DFT results

CdSiF6 (R-3) by DFT-HSE06 → mean electron mass 0.60 m_e
orthorhombic BeZnS₂ (Pmn2₁, #31) by r²SCAN-L → mean electron mass 0.41 m_e
BeCdSSe (Pmm2) by DFT-r2SCAN → mean electron mass 0.21 m_e
trigonal Ag₂InScO₄ (P3̄m1, #164) by DFT-PBEsol → mean electron mass 0.38 m_e
monoclinic Ba₂BiNbO₆ (C2/m, #12) by r²SCAN+rVV10 → mean electron mass 0.53 m_e
SrTiIrGa (F-43m) by DFT (LDA) (remark: doubtful) → mean electron mass 0.88 m_e
orthorhombic Cd₂HgZnSe₄ (Amm2, #38) by TASK → mean electron mass 0.11 m_e
SrAl2P2 (R-3m) by DFT-r2SCAN → mean electron mass 0.36 m_e
Rb2GeCl2Br4 (C2/m) by DFT (LDA) → mean electron mass 0.38 m_e
B6PAs3Sb2 (P3m1) by DFT-r2SCAN → mean electron mass 0.35 m_e
rhombohedral CuYTe₂ (R3m, #160) by r²SCAN+D3(BJ) (remark: doubtful) → mean electron mass 1.11 m_e
monoclinic CaGa₂O₄ (P2₁/m, #11) by DFT (LDA) → mean electron mass 0.33 m_e
K3HCl2 (P-3m1) by r²SCAN+rVV10 → mean electron mass 0.48 m_e
triclinic SnHfSiGeO₇ (P1, #1) by r²SCAN+D3(BJ)-ATM → mean electron mass 1.30 m_e
monoclinic FrAlS₂ (C2/c, #15) by r²SCAN+rVV10 → mean electron mass 0.29 m_e
orthorhombic FrAuS (Cmcm, #63) by DFT-PBEsol → mean electron mass 0.24 m_e
monoclinic Cd₂Ge₂P₃As (C2, #5) by HISS → mean electron mass 0.11 m_e
rhombohedral CsK₃Pb₄O₆ (R3, #146) by DFT-PBEsol → mean electron mass 0.49 m_e
monoclinic Sc₃H₂FBr₃I₃ (Cm, #8) by vdW-DF-cx → mean electron mass 1.75 m_e
tetragonal Cs₂Li₂SSe (P4mm, #99) by mTASK → mean electron mass 0.57 m_e
monoclinic Rb₅AgC₂O₆F₂ (Pm, #6) by DFT-HSE06 → mean electron mass 0.72 m_e
La5YO9 (P31m) by OFR2 → mean electron mass 1.22 m_e
rhombohedral BiAlF₆ (R3̄, #148) by DFT-PBEsol → mean electron mass 0.97 m_e
CaSnCl4 (C2/m) by r²SCAN+rVV10 → mean electron mass 0.87 m_e
CaPb2F6 (Immm) by r²SCAN+rVV10 → mean electron mass 0.73 m_e
monoclinic Ga₂AlN₂P (Cm, #8) by DFT-r2SCAN → mean electron mass 0.37 m_e
triclinic Cu₂InAlS₃Se (P1, #1) by DFT (LDA) → mean electron mass 0.12 m_e
tetragonal MgAu₂GeS₄ (I4̄, #82) by SG4 (remark: doubtful: the gap is so narrow that the bands may be inverted) → mean electron mass 0.08 m_e
monoclinic ZrTiHfS₆ (Cm, #8) by HSE06+D3(BJ) (remark: doubtful) → mean electron mass 0.64 m_e
hexagonal CaZnOTe (P6₃mc, #186) by DFT-PBEsol → mean electron mass 0.23 m_e
triclinic In₂PbI₅Cl (P1, #1) by DFT-r2SCAN → mean electron mass 1.15 m_e
monoclinic Al₂Te₂BrI (Cm, #8) by rVV10 (remark: doubtful) → mean electron mass 0.36 m_e